DFT results

With HSE, we obtain for the (101) face of orthorhombic Rb2CrF5 in Pnma, No. 62 (Rb termination above 2 F, from the bulk band edges) a VBM depth below vacuum of 6.8 eV.
Calculations on the (110) face of tetragonal ZnInGaSe4 in I-4, No. 82 (a half layer of InSe2 termination above Se, from the bulk band edges) with r2SCAN+rVV10 yield a VBM depth below vacuum of 6.3 eV.
Calculations on the (010) surface of GaV3O8 in Cm (ending in GaV3O8 over GaV3O8, from the bulk band edges) with r2SCAN+U yield a VBM depth below vacuum of 5.7 eV.
Calculations on the (001) face of monoclinic CrPSe3S in C2/m, No. 12 (2 Se termination above Se, from the bulk band edges) with r2SCAN+rVV10 yield a VBM depth below vacuum of 5.7 eV.
With HSE, we obtain for the (10-10) face of trigonal SrAlSiH in P3m1, No. 156 (Sr termination above Si, from the bulk band edges) a VBM depth below vacuum of 2.5 eV.
With HSE, we obtain for the (11-20) surface of beta-SrCN2 in R-3m (ending in SrCN2 over SrCN2, from the bulk band edges) a VBM depth below vacuum of 4.9 eV.
Calculations on the (1-10) face of triclinic Sr2Sn(Se4)(OH)6·6H2O in P-1, No. 2 (H (out of OH3) termination above O, H, Sr, OH2 (out of OH3) and 2 O, from the bulk band edges) with r2SCAN+rVV10 yield a VBM depth below vacuum of 4.6 eV.
Calculations on the (001) face of tetragonal Sr2MnMoO6 in I4/m, No. 87 (a half layer of Sr termination above O, from the bulk band edges) with r2SCAN+U yield a VBM depth below vacuum of 2.7 eV.
Calculations on the (10-10) face of hexagonal AcCl3 in P63/m, No. 176 (Cl termination above Cl and Ac, from the bulk band edges) with r2SCAN+rVV10 yield a VBM depth below vacuum of 8.2 eV.
With r²SCAN, we obtain for the (010) face of monoclinic Li2Ti6O13 in C2/m, No. 12 (Li2Ti6O13 termination above Li2Ti6O13, from the bulk band edges) a VBM depth below vacuum of 7.2 eV.
Calculations on the (10-1) face of monoclinic SrCuSbOSe2 in P21/m, No. 11 (Cu termination above Se, from the bulk band edges) with r²SCAN yield a VBM depth below vacuum of 4.6 eV.
Calculations on the (0001) face of trigonal InSiSe3 in P-31m, No. 162 (3 Se termination above Si, from the bulk band edges) with HSE yield a VBM depth below vacuum of 6.3 eV.